GaN, As_Ga, in its lowest form at each charge by HSE06 (remark: not checked against measurements) → formation energy change ΔE_form of the defect in charge state 0 for a -1.5% hydrostatic change in cell volume 108 meV, formation energy change ΔE_form of the defect in charge state 0 for a +1.5% hydrostatic change in cell volume -108 meV, formation energy at -2% (001) biaxial strain relative to the unstrained crystal, q = 0 -32 meV, formation energy at +2% (001) biaxial strain relative to the unstrained crystal, q = 0 4 meV, ΔEf (q = 0) at -1% strain under uniaxial stress along [100] -5 meV, ΔEf (q = 0) at +1% strain under uniaxial stress along [100] 1 meV
Mg2Au (Pnma), r2SCAN structure, axes b < a < c by HSE06 + Boltzmann transport with a constant relaxation time (remark: the same calculation in r2SCAN missed its lab check on Hall coefficients for a constant mean free path; a component's sign depends on the scattering that is assumed) → weak-field ordinary Hall coefficient at 295 K with the magnetic field along the a axis 0.144 ×10⁻¹⁰ m³/C, ordinary Hall effect (OHE) coefficient in a weak b-axis magnetic field at 295 K (negative for electrons) 0.427 ×10⁻¹⁰ m³/C, low-field ordinary RH (295 K, H ∥ c) 0.891 ×10⁻¹⁰ m³/C, ordinary ⟨RH⟩ (295 K, B → 0, orientation average) 0.487 ×10⁻¹⁰ m³/C
α-cristobalite SiO2(101) with 4.9 single silanols per nm², surface O atom (bonded to H and Si, and to Al of the adsorbate; donating an H bond to O; 0.1 Å below the adsorbate-free surface's top heavy atom) beside intact adsorbed Al(iBu)3, coverage 0.61 per nm² by HSE06 ΔSCF on r2SCAN+rVV10 geometries (remark: its lab check passed, but had no case like this) → EB(O 1s) (adsorbate-free surface E_vac = 0, calibrated to one experimental line) 539.13 eV, EB(O 1s) − EB(substrate O 1s) 1.18 eV
oxygen vacancy in low-density amorphous InGaZnO4 (5.24 g/cm³), 168-atom sample no. 1 by HISS (remark: a learned potential made the glass; not checked against measurements; corrected for the glass's own relaxation) → percolation barrier for migration, referenced to the deepest site, charge +2 1.57 eV
H-terminated Si(100)-(2×1) (one H per dimer atom), band of the symmetric C-H stretch of CH3 bonded to C (one mode per cell) at the reacting site after the step Si-H* + Si(nPr)Cl3 → Si-Si(nPr)Cl2* + HCl, 1.2 nm² cell by PBEsol (remark: the product may have lower forms) → harmonic vibrational frequency 2941 cm^-1
La-doped, O-deficient tetragonal Hf0.5Zr0.5O2 (P42/nmc) with La on 12.5% of cation sites and compensating vacancies on 3.12% of O sites, clamped to the polar phase's (111) plane at +2% biaxial strain, in its own lowest orientation, one quasi-random Hf14Zr14La4O62 cell by r2SCAN+rVV10 (remark: the tetragonal cell is distorted, and is tetragonal only on average) → effective coordination of O atoms 3.2, mean bond length at O sites 2.163 Å
gas-phase insertion Pt(MeCp)(CH3)3 + SiH2 → Pt(SiH2CH3)(MeCp)(CH3)2 by r2SCAN-D4//ωB97X-D3(BJ) (remark: the same calculation in ωB97M-V missed its lab check on transition metals' reaction enthalpies) → H(products) − H(reactants) at 298 K -364.9 kJ/mol
(Ca, Si)-codoped w-AlN with Ca on 16.7% and Si on 16.7% of cation sites, (0001) film at +2% biaxial strain, one quasi-random Al32Ca8Si8N48 cell by r2SCAN+rVV10 (remark: this method missed its lab check) → high-frequency dielectric constant perpendicular to the c axis 4.54, out-of-plane optical dielectric constant (parallel to c) 4.61
CW (P-6m2, No. 187), unsupported (0001) film with a thickness of 0.43 nm, made, 3 atomic layers, both faces W-terminated by PBEsol on rescaled r2SCAN geometries (remark: this method missed its lab check on elements' work functions) → electron work function 4.93 eV
the reaction SiH3F* → SiH3* + F* on Ir(111) by harmonic transition-state theory on r2SCAN+rVV10//rev-vdW-DF2 (remark: the same calculation in rev-vdW-DF2 missed its lab check on barriers; it probably has a faster way to split; only an estimate, as no saddle converged; a reactant or product has no intact minimum) → log10 kb (s⁻¹ per site, unit coverages) at 300 °C 13.1
aqueous [Fe(C2H3O3)(H2O)4]²⁺, octahedral, sextet, ligand bound by 1 alcohol O and 1 carboxyl O, protonated at carboxyl O; ligand, in any protonation state: glycolate by ωB97M-V/SMD//B3LYP-D4 with no outer waters → Wiberg bond order from Fe to the ligand's alcohol O 0.70, Wiberg bond order between iron and the coordinated carboxyl oxygen 0.20, smallest WBI between Fe and a coordinated water molecule 0.19, max. WBI(Fe–OH2) 0.23
unsupported (111) nanosheet comprising 5 cationic layers of orthorhombic Pca21-ZrO2, polar axis c, with 4 × (O replaced by NH) on each face per 46 Å² cell by PBEsol on r2SCAN+rVV10 geometries (remark: not checked against measurements; sensitive to the arrangement of H) → E_vac(P+ face) − E_vac(P− face) -1.17 eV
an isolated pair of neutral Ti and Os atoms, lowest electronic state found, head-on collision, by centre-of-mass energy by scalar-relativistic CCSD(T) (remark: not checked against measurements) → turning-point distance for a collision energy of 300 eV 0.841 Å, turning-point distance for a collision energy of 1000 eV 0.628 Å, turning-point distance for a collision energy of 3000 eV 0.4497 Å
clean Ru(0001) surface, reaction Ru(dmbd)(CO)3 → Ru(dmbd)(CO)3* (between the inhibitors; Ru(dmbd)(CO)3 = tricarbonyl(2,3-dimethylbutadiene)ruthenium) at a full inhibitor layer of acetylacetone (enol) (bound by Hacac → C5H7O2* + ½ H2; 2.5 per nm²), less one molecule per cell,, 1.57 nm² cell by r2SCAN+rVV10 (remark: not checked against measurements; other bonds change too) → reaction energy to the adsorbed products, relative to the separated reactants -3.43 eV
AlH2* → AlH* + H* on Al/Sc-terminated Al3Sc(111) by rev-vdW-DF2 (remark: this method missed its lab check) → activation energy from the adsorbed reactant 0.48 eV
β-Si3N4(0001) with 6.0 OH and 6.0 NH per nm², ordered monolayer of the silanetriol C4H12O3Si (O-H* + R-Si(OH)3 → O-Si(OH)2R* + H2O, R = butyl) by optB88-vdW on rev-vdW-DF2 geometries (remark: this kind of calculation missed its lab check; the silanes aren't cross-linked) → optimal packing density in terms of energy per molecule, comparing 2 and 4 2.00 molecules/nm²
single Pd atom on freestanding monolayer 1H-MoSe2 with a V_Mo defect by RPBE on r2SCAN+rVV10 geometries (remark: not checked against measurements; leaving the opening costs more) → through-plane migration barrier across the sheet from the landing site 0.06 eV
ceria (CeO2) (Fm-3m, No. 225), Cu_i by HSE06 (remark: a lower state may be missing; less sure for a partly filled d or f shell; r2SCAN misplaces the host's 4f levels; the host's gap may be too narrow; this method missed its lab check) → E(3+/2+) - E_VBM 0.62 eV, E_CBM - E(3+/2+) 3.00 eV, E(2+/+) - E_VBM 1.73 eV, E_CBM - E(2+/+) 1.90 eV
gaseous HfF3⁺, singlet, cation of: hafnium trifluoride by ωB97X-D3(BJ) → distance from the hafnium centre to a ligand fluorine atom 1.847 Å, F–Hf–F valence angle 110 °
free pair of neutral antimony and xenon atoms, lowest electronic state found, head-on collision, by centre-of-mass energy by scalar-relativistic ωB97M-V (remark: not checked against measurements) → turning-point distance for a collision energy of 1 eV 2.904 Å, turning-point distance for a collision energy of 3 eV 2.359 Å, turning-point distance for a collision energy of 10 eV 1.981 Å, turning-point distance for a collision energy of 30 eV 1.659 Å, turning-point distance for a collision energy of 100 eV 1.307 Å, turning-point distance for a collision energy of 300 eV 1.021 Å
reaction Mo(CH2CHCH2)Cp(CO)2* → MoCp(CO)2* + CH2CHCH2* on Mo(321) by rev-vdW-DF2 (remark: this method puts whole depositions too far uphill) → ΔrE for separately adsorbed species -1.09 eV
gaseous HfPhCl3⁻, doublet, anion of: trichloro(phenyl)hafnium by ωB97X-D3(BJ) → distance from the hafnium centre to a ligand carbon atom 2.269 Å, distance from the hafnium centre to a ligand chlorine atom 2.423 Å, smallest C–Hf–Cl bond angle 96 °, largest C–Hf–Cl bond angle 129 °, smallest chlorine–hafnium–chlorine angle 101 °, maximum Cl-Hf-Cl angle 141 °
gaseous bis(acetylacetonato)platinum (Pt(acac)2), Pt atom (bonded to 4 O), isolated molecule by r2SCAN ΔSCF on r2SCAN+rVV10 geometries (remark: its lab check passed, but lacked some of these elements; its calibration, in a metal, may not carry over; less sure for a transition metal in a compound) → Pt 4f7/2 BE (vs. E_vac, one-point calibration to experiment) 78.32 eV
clean (11-20) face of GaN, neutral C atom on N's site, 1.14 nm² cell by r2SCAN+rVV10 (remark: this method missed its lab check) → segregation energy from the fifth atomic layer to the top atomic layer (negative if favourable) -0.88 eV, segregation energy from the fifth atomic layer to the second atomic layer (negative if favourable) -0.26 eV, E_seg (atomic layer 5 → 3, negative if favorable) -0.18 eV, segregation energy from the fifth atomic layer to the fourth atomic layer (negative if favourable) 0.00 eV